diffusion of the interstitial F along the (114)[1-10] symmetric tilt grain boundary in C11b WSi2 by r2SCAN (remark: not checked against measurements; some host atoms leave their sites in the lowest form) -> segregation energy from the same defect in bulk WSi2 (negative if bound) -3.49 eV